[MACE-MPA-0 (machine-learned potential)] Nb2 Ni1 S6 [C2/m, no. 12], neutral interstitial Ni, 27-atom cell, μi = μi(pure element) (remark: doubtful: it includes the strain energy of another functional's geometry): E_f = -0.4 eV
[DFT-PBEsol] FeNb2O6 [C2/m], (001) surface, 6.0 Å film: surface energy σ = 1.0 J m-2
[r2SCAN+D3(BJ)-ATM] calcium metaniobate (CaNb2O6) [C2/m, no. 12] (remark: doubtful): directionally averaged hole effective mass (harmonic mean) = 1.480 m₀
[DFT-PBEsol] Al12 Co1(001) surface [Im-3, no. 204], d_slab = 3.7 Å (remark: doubtful: the k-mesh, or the interpolation on it, may be too coarse): N(E) within ~0.2 eV of EF = 0.550 states/eV per atom
[DFT-PBEsol] Hf4ZnGa [P4/mcc], (101) surface, 4.0 Å film: surface energy σ = 1.9 J m-2
[optPBE-vdW] Sc6Al2O [Fm-3m]: N(E) within ~0.2 eV of EF = 1.025 states/eV per atom
[DFT-PBEsol] ordered Mg0.75Hg0.25S [Cmmm, no. 65], neutral Hg vacancy defect, 32-atom cell, μi = μi(pure element): E_f = 1.7 eV
[DFT (r2SCAN)] MnFe3Si4 [R3]: N(E) within ~0.4 eV of EF = 0.547 states/eV per atom, spin polarisation in the vicinity of the Fermi level = -55.78 %, largest atomic spin magnetic moment = 2.291 μB
[GAM] AlIn3NPAs2 [Pmm2]: alloy formation enthalpy from the Pmm2 parent compounds In4NPAs2 and Al4NPAs2 = 18.32 meV per atom
[DFT-PBEsol] Co2 Ni1 Ta1 [I-4m2, no. 119]: N(E) within ~0.2 eV of EF = 0.818 states/eV per atom, average vF = 2.313 10⁵ m/s, spin polarisation in the vicinity of the Fermi level = -45.86 %, Voigt–Reuss–Hill shear modulus = 116.9 GPa, E_VRH = 303.6 GPa, c11 = 342.6 GPa
[SevenNet-l3i5 (machine-learned potential)] Al1 Fe9 Ga2 [P-3m1, no. 164]: average volume per atom = 12 Å³/atom
[optPBE-vdW] Ta8Ni [I4/mmm], (110) surface, 6.7 Å film: E_vac − EF = 4.9 eV